barium lanthanum antimonide BaLaSb (space group I4/mmm, No. 139) by DFT (PBEsol) (remark: doubtful: it relaxed to a cell whose proportions differ from the given one's by over 8%) -> Debye temperature from elastic constants 160.8 K
ordered Ga0.5Al0.5N (space group Pna2_1, No. 33) by PET-OMAD-S (machine-learned potential) -> cell volume per atom 10.9 Å³ per atom